Calculated properties

ωB97X-D3(BJ) gives gaseous In(NH2)2Cl a permanent dipole moment of 3.51 D.
harmonic transition-state theory on RPBE//rev-vdW-DF2 gives SiH2Br2* dissociation into SiHBr2* and H* on the Si-terminated C49-TiSi2(021) surface (a < c < b) (remark: the path may rise further; only an estimate, as no saddle converged; the reactant is unbound in this method, so this means little) a log10 kf(200 °C) in s⁻¹ of 4.7, a log10 kf(300 °C) in s⁻¹ of 5.9 and a log10 kf(400 °C) in s⁻¹ of 6.8.